According to r²SCAN-L, Au4InSb3O8 (R-3m) (remark: doubtful: it includes the strain energy of another functional's geometry) has a formation energy referenced to the R-3m phases of AuInO2 and AuSbO2 of -12.74 meV per atom.